formula; case; theory; remark; mean Born effective charge of Ca [e]; mean Born effective charge of Hf [e]; mean Born effective charge of O [e]
charge-compensated Ca-doped tetragonal HfO2 (P42/nmc) with Ca on 6.25% of cation sites and vacancies on 3.12% of O sites; in-plane cell vectors of the polar phase's (001) plane scaled by +2% biaxial strain, own orientation of lowest energy, one special quasi-random Hf30Ca2O62 cell; r2SCAN+rVV10; the tetragonal cell is distorted, and is tetragonal only on average; 2.52; 5.15; -2.57